Simulation summary

Q: What does PBEsol give for the (110) surface of tungsten (W) (thickness t = 11.2 Å)?
A: The specific surface energy is 3.62 J m-2.
Measurements on W (Im-3m) find a mean surface energy of 2.9 J/m² (crystal-vapor).

Task: estimate the PBE result for the (010) surface of orthorhombic molybdenum diphosphide (MoP₂) (Cmc2₁, no. 36) (thickness t = 5.6 Å).
Answer: mean density of states in a window of roughly ±0.2 eV centred on E_F 0.566 states/eV per atom

Q: What does PBEsol give for the (001) surface of cubic indium (In) (Fm-3m, no. 225) (thickness t = 7.0 Å) (remark: doubtful)?
A: The mean density of states in a window of roughly ±0.2 eV centred on E_F is 0.380 states/eV per atom.

Task: estimate the r²SCAN+D3(BJ)-ATM result for Zr_Ru⁰ in B2 ZrRu (32-atom cell, Zr-rich growth conditions) (remark: doubtful: it includes the strain energy of another functional's geometry).
Answer: defect formation energy 1.45 eV

Q: What does GLLB-SC give for monoclinic BiSbTe₃ (C2/m, no. 12)?
A: The electron effective mass m* is 0.12 m0.

Q: What does r²SCAN give for monoclinic Sn₄S₅TeSe₂ (Cm, no. 8)?
A: The volume per atom is 26.0 Å³ per atom.

Task: estimate the PBE+D3(BJ) result for monoclinic In₂SeS (Cm, no. 8).
Answer: average interlayer spacing 8.198 Å

Q: What does PET-MAD-S 1.6+D3(BJ) (machine-learned potential) give for monoclinic In₂Sb₂Se₃Te₃ (Cm, no. 8)?
A: The volume per atom is 28.8 Å³ per atom.

Q: What does HSEsol give for α-lithium aluminum hexahydride?
A: The calculated largest energy gap near the Fermi level is 4.524 eV and the calculated energy gap between occupied and unoccupied states is 4.524 eV.

Task: estimate the r²SCAN result for Vac_Sn⁰ in stannite-type CFTSe (32-atom simulation cell).
Answer: mean radial displacement of the defect's first coordination shell (positive outward) -0.072 Å and largest displacement magnitude among host-lattice atoms 0.118 Å

Task: estimate the PBEsol result for the (100) surface of PdAu3 (I4/mmm) (6.1 Å film).
Answer: E_vac − E_F 5.28 eV

Task: estimate the HSE06 result for Cuᵢ⁰ in trigonal Sn₅Si (P-3m1, no. 164) (36-atom simulation cell).
Answer: calculated energy gap between occupied and unoccupied states 0.000 eV and largest local spin magnetic moment μ_spin 0.065 μ_B

Q: What does PBE give for a neutral Ni-on-Si antisite (next to 2 Co, 4 Si and 2 Ti) in Ti2CoNiSi8 (Cmmm) (24-atom cell)?
A: The mean density of states in a window of roughly ±0.4 eV centred on E_F is 0.476 states/eV per atom.

Q: What does PBEsol give for tetragonal HfZrN₂ (P4/mmm, no. 123)?
A: The mean density of states in a window of roughly ±0.2 eV centred on E_F is 0.318 states/eV per atom and the average band velocity magnitude at E_F is 9.870 10⁵ m/s.

Task: estimate the r²SCAN result for the (001) surface of HfZr2N3 (I4/mmm) (20.6 Å film).
Answer: mean density of states in a window of roughly ±0.2 eV centred on E_F 0.338 states/eV per atom

Task: estimate the HSE06@PBE result for an isolated sheet of rhombohedral GeBiSbTe₄ (R3m, no. 160) (1L) (remark: doubtful).
Answer: ionization potential 5.21 eV